DFT results

PBEsol on rescaled r²SCAN geometries gives decohesion at a (111) layer of phosphorus atoms substituting for copper in Cu in Fm-3m (4.52 P per nm² or 1 per 4 primitive cells of the plane, neutral cell, cut between atomic planes 2.06 Å apart) (remark: the same calculation in r2SCAN missed its lab check) a change in relaxed cleavage energy per phosphorus atom (energy of segregation from the crystal to the cleaved surface, negative means embrittlement) of -0.84 eV and a change in relaxed work of separation ΔW_sep/W_sep,0 relative to the pure crystal of -18.5 %. RPBE on rescaled PBEsol geometries predicts that decohesion at a (0001) layer of phosphorus atoms substituting for cobalt in Co in P63/mmc (4.78 P per nm² or 1 per 4 primitive cells of the plane, neutral cell, cut between atomic planes 1.98 Å apart) (remark: the same calculation in PBEsol missed its lab check) has a change in relaxed cleavage energy per phosphorus atom (energy of segregation from the crystal to the cleaved surface, negative means embrittlement) of -0.99 eV and a change in relaxed work of separation ΔW_sep/W_sep,0 relative to the pure crystal of -19.0 %.